Calculated properties

[r²SCAN on r²SCAN+rVV10 geometries] bare Ge(100), with buckled dimers (p(2×2)), surface Ge atom (bonded to H and 3 Ge; 0.4 Å below the adsorbate-free surface's top heavy atom) beside reacted HI (split into I (on Ge) and H (on Ge)), coverage 0.78 per nm² (remark: other products may be lower): ground-state Bader charge of Ge = 0.33 e, Bader charge on Ge in the core-hole state, including the charge of the hole = 0.02 e